When PbHg6Al8Te20 (space group I-4) is calculated with r²SCAN+rVV10, the bulk modulus B_0 is 32 GPa.